With PET-OMat-S (machine-learned potential), we obtain for MoCu2Al (space group P4/mmm) (remark: without LO-TO splitting) a highest zone-center phonon of 297 cm-1.

With LAK, we obtain for NiPtCuAl₃ (space group Pmm2) a density of states within about 0.2 eV of the Fermi level of 0.414 states/eV per atom.

With SG4, we obtain for Zr₃RuZn₂ (space group P4/mmm) (remark: doubtful: the average over energy may be far from the value at the Fermi level itself, and can even change the other way) a density of states within about 0.4 eV of the Fermi level of 0.552 states/eV per atom.

With M11-L, we obtain for α-cristobalite GeO2 (space group P41212) a hole mass (harmonic mean over directions) of 3.008 m_e.

Calculations on MnCd2Bi3S6 (space group C2/m) with DFT-PBEsol (remark: not the ground state) yield a formation energy of -0.32 eV/atom.

With r²SCAN+rVV10, we obtain for LaPtAu₂ (space group C2/c) a density of states within about 0.2 eV of the Fermi level of 0.372 states/eV per atom.

Calculations on Mg₂Cd₅STe₆ (space group Cm) with DFT-PBEsol yield a volume of 32.4 Å³/atom.

Calculations on ordered InTe₀.₅Se₀.₅ (space group P6̄m2) with PBEsol+D3 yield a calculated band gap of 0.00 eV.

Calculations on Sr₂Al₃GaSe₈ (space group Pm) with DFT-HSE06 yield a volume of 27.3 Å³/atom.

Calculations on Ag₂AuCu₅ (space group Amm2) with DFT-PBEsol yield a formation energy of 0.04 eV/atom.

With DFT-HSE06, we obtain for β-Ni₂P₂O₇ a calculated band gap of 4.95 eV.

Calculations on AuSn₂Bi (space group P4/mmm) with DFT-r2SCAN yield a volume of 25.6 Å³/atom.

Calculations on Mg₅PbSSe₅ (space group R3) with PET-OMAD-S (machine-learned potential) yield a bulk modulus of 40 GPa.

With vdW-DF2, we obtain for AuNiCo₆In₄ (space group P3m1) (remark: doubtful: it includes the strain energy of another functional's geometry) a formation energy of 0.33 eV/atom.

With r²SCAN+rVV10, we obtain for BaRh2Bi2 (space group I4/mmm) (remark: doubtful: it includes the strain energy of another functional's geometry) a formation energy of -0.47 eV/atom.

With WC, we obtain for Mn₃HgS₄ (space group Pmm2) (remark: not the ground state) a density of states within about 0.2 eV of the Fermi level of 0.086 states/eV per atom, a spin polarisation near the Fermi level of -35.38 % and a largest spin moment on one atom of 4.260 μB.

With BEEF-vdW, we obtain for CaCoS₂O₈ (space group C2/m) a largest spin moment on one atom of 2.665 μB.

With MS0, we obtain for Zr2FeSi2 (space group C2/m) (-1.5% uniaxial strain along [001]) a density of states within about 0.2 eV of the Fermi level of 0.428 states/eV per atom.

With PET-OMat-S (machine-learned potential), we obtain for HfTa₂NbC₃ (space group R3m) a volume of 12.9 Å³/atom.

With MACE-MPA-0 (machine-learned potential), we obtain for Pt₁₂AlSi₃ (space group P4/mmm) (remark: without LO-TO splitting) a highest zone-center phonon of 253 cm-1.

Calculations on C₅H₅NO₃S (space group P2₁/c) (pressurized to 2 GPa) with DD-RSH-CAM yield a calculated band gap of 5.86 eV.

With DFT-r2SCAN, we obtain for Hf₂MnPt₉ (space group P4/mmm) (AFM stacking of FM (110) layers) a magnetic moment of 0.00 μB/atom.

Calculations on SrAuPb₂Ge (space group I4mm) with PET-OMAD-S (machine-learned potential) yield a shear modulus (Hill average) of 7.03 GPa, a Young's modulus (Hill average) of 20.15 GPa, an elastic constant C11 of 57.37 GPa, an elastic constant C12 of 55.40 GPa, an elastic constant C13 of 39.76 GPa and an elastic constant C33 of 69.25 GPa.

With DFT-PBEsol, we obtain for RbH3Cu2S2O10 (space group C2/m) (on the lattice of KH3Cu2S2O10) a magnetic moment of 0.11 μB/atom.

With DFT-HSE06, we obtain for GdCuOSe (space group P4/nmm) a formation energy of -2.14 eV/atom.

With PET-OMat-S (machine-learned potential), we obtain for IrCoRhAl₄ (space group Amm2) (+2% biaxial strain in (001), no Poisson relaxation) an energy relative to the unstrained cell of 12.68 meV/atom and a mean in-plane stress, positive in tension of 6.674 GPa.

Calculations on ZrSi2-type HfGe₂ with DFT-PBEsol yield a formation energy of -0.57 eV/atom.

Calculations on YHf₄Ni₅ (space group P4/mmm) with PET-OMat-S (machine-learned potential) yield a lowest optical phonon at the zone centre (negative if imaginary) of 32.45 cm⁻¹.

With DFT-PBEsol, we obtain for InAs (space group Cmcm) a density of states within about 0.4 eV of the Fermi level of 0.361 states/eV per atom.

Calculations on rock salt HgSe (space group Fm3̄m) (pressurized to 4.5 GPa) with DFT-HSE06 yield a density of states within about 0.2 eV of the Fermi level of 0.378 states/eV per atom and a mean Fermi velocity of 7.074 10⁵ m/s.

Calculations on La₂Pd₄Al₃Si (space group P4̄m2) with DFT-PBEsol yield a volume of 18.9 Å³/atom.

With DFT-HSE06, we obtain for La₂Ni₄GaAl₃ (space group P4̄m2) a lowest optical phonon at the zone centre (negative if imaginary) of -29.25 cm⁻¹.